Calculated properties

Task: estimate the transition-state theory on optB88-vdW//r2SCAN+rVV10 result for dichlorobis(cyclopentadienyl)hafnium adsorbed on a full inhibitor layer of acetic acid (bound by AcOH + OH* → C2H3O2* + H2O; 6.7 per nm²) on amorphous HfO2 with 6.7 OH per nm² (1.19 nm² cell, gas at 10 Pa) (remark: not checked against measurements; one patch of a glass that a learned potential made; with estimated vibrations).
Answer: log10 of the equilibrium fractional coverage by the intact molecule at 250 °C, ignoring reactions -3.7

Task: estimate the transition-state theory on rev-vdW-DF2//r2SCAN+rVV10 result for bis(acetylacetonato)dicarbonylruthenium adsorbed on bare ruthenium(0001) (1.57 nm² cell, gas at 10 Pa) (remark: this method missed its lab check on desorption; the adsorbed molecule has a nearly broken bond).
Answer: log10 of the equilibrium fractional coverage by the intact molecule at 250 °C, ignoring reactions 0.0

Q: What does transition-state theory on ωB97M-V//r2SCAN+rVV10 give for dimethylbis(methylcyclopentadienyl)hafnium adsorbed on a full inhibitor layer of acetic acid (bound by AcOH + NH2* → C2H3O2* + NH3; 4.3 per nm²) on amorphous Si3N4 with 4.3 NH2 and 4.3 NH per nm² (1.16 nm² cell, gas at 10 Pa) (remark: not checked against measurements; one patch of a glass that a learned potential made; the slab has a lower form; with estimated vibrations)?
A: The log10 of the equilibrium fractional coverage by the intact molecule at 250 °C, ignoring reactions is -5.0.

Task: estimate the transition-state theory on rev-vdW-DF2//r2SCAN+rVV10 result for bis(ethylcyclopentadienyl)ruthenium adsorbed on a full inhibitor layer of bis(dimethylamino)dimethylsilane (bound by SiMe2(NMe2)2 → SiC6H17N2* + ½ H2; 2.0 per nm²) on bare molybdenum(110) (1.54 nm² cell, gas at 10 Pa) (remark: not checked against measurements; with estimated vibrations).
Answer: log10 of the equilibrium fractional coverage by the intact molecule at 250 °C, ignoring reactions -8.6

Q: What does transition-state theory on ωB97M-V//r2SCAN+rVV10 give for 1,3-diisopropylimidazol-2-ylidene adsorbed on amorphous SiO2 with 4.1 OH/nm² (1.45 nm² cell, gas at 10 Pa) (remark: not checked against measurements; one patch of a glass that a learned potential made; the slab has a lower form)?
A: The log10 of the equilibrium fractional coverage by the intact molecule at 250 °C, ignoring reactions is -0.1.

Q: What does transition-state theory on r2SCAN+rVV10 give for MoCl5 adsorbed on a full inhibitor layer of butanethiol (bound by BuSH → C4H9S* + ½ H2; 6.1 per nm²) on bare copper(111) (1.48 nm² cell, gas at 10 Pa) (remark: not checked against measurements; the adsorbed precursor is ionized, so this holds only at about one per cell; with estimated vibrations)?
A: The log10 of the equilibrium fractional coverage by the intact molecule at 400 °C, ignoring reactions is -4.3.

Q: What does transition-state theory on r2SCAN+rVV10 give for (2,4-dimethylpentadienyl)(ethylcyclopentadienyl)ruthenium adsorbed on AlN(0001) with a mixed 3:1 NH2:NH3 termination, one group on every top Al atom (1.00 nm² cell, gas at 10 Pa) (remark: not checked against measurements; crowded by its periodic images; the polar slab has an unscreened field)?
A: The log10 of the equilibrium fractional coverage by the intact molecule at 250 °C, ignoring reactions is -7.0.

Task: estimate the transition-state theory on rev-vdW-DF2//r2SCAN+rVV10 result for tetrakis(dimethylamido)hafnium adsorbed on a full inhibitor layer of 1-hexyne (bound by BuCCH → C6H9* + ½ H2; 5.4 per nm²), less one molecule per cell, on bare tungsten(110) (1.48 nm² cell, gas at 10 Pa) (remark: not checked against measurements; with estimated vibrations).
Answer: log10 of the equilibrium fractional coverage by the intact molecule at 250 °C, ignoring reactions -11.5

Task: estimate the transition-state theory on rev-vdW-DF2//r2SCAN+rVV10 result for tetrakis(dimethylamido)molybdenum adsorbed on a full inhibitor layer of butanethiol (bound by BuSH → C4H9S* + ½ H2; 5.6 per nm²), less one molecule per cell, on clean (100) surface of TiN (1.78 nm² cell, gas at 10 Pa) (remark: not checked against measurements; its electronic state is in doubt; the reference layer relaxed to a lower form; with estimated vibrations).
Answer: log10 of the equilibrium fractional coverage by the intact molecule at 250 °C, ignoring reactions -9.2

Q: What does transition-state theory on optB88-vdW//r2SCAN+rVV10 give for tetrakis(dimethylamido)hafnium adsorbed on clean C54-TiSi2(001) (1.57 nm² cell, gas at 10 Pa) (remark: not checked against measurements; the slab has a lower form)?
A: The log10 of the equilibrium fractional coverage by the intact molecule at 250 °C, ignoring reactions is 0.0.

Task: estimate the transition-state theory on HSE06-D3(BJ)//r2SCAN+rVV10 result for MoCl5 adsorbed on a full inhibitor layer of aniline (bound by aniline + OH* → C6H6N* + H2O; 4.5 per nm²), less one molecule per cell, on amorphous Al2O3 with 7.2 OH per nm² (1.11 nm² cell, gas at 10 Pa) (remark: not checked against measurements; one patch of a glass that a learned potential made; the adsorbed precursor has a lower state, perhaps behind a barrier; the slab has a lower form; with estimated vibrations).
Answer: log10 of the equilibrium fractional coverage by the intact molecule at 400 °C, ignoring reactions -8.0

Task: estimate the transition-state theory on optB88-vdW//r2SCAN+rVV10 result for MoCl5 adsorbed on a full inhibitor layer of acetic acid (bound by AcOH + OH* → C2H3O2* + H2O; 4.5 per nm²), less one molecule per cell, on m-ZrO2(-111) hydroxylated with 4.5 bridging OH nm⁻² (1.33 nm² cell, gas at 10 Pa) (remark: not checked against measurements; with estimated vibrations).
Answer: log10 of the equilibrium fractional coverage by the intact molecule at 400 °C, ignoring reactions -6.2

Q: What does transition-state theory on rev-vdW-DF2//r2SCAN+rVV10 give for bis(ethylbenzene)molybdenum adsorbed on Si(100)-(2×1), with one H on each dimer atom (1.18 nm² cell, gas at 10 Pa) (remark: not checked against measurements; a structure isn't fully relaxed; an electron probably moves on adsorption; crowded by its periodic images)?
A: The log10 of the equilibrium fractional coverage by the intact molecule at 250 °C, ignoring reactions is -7.8.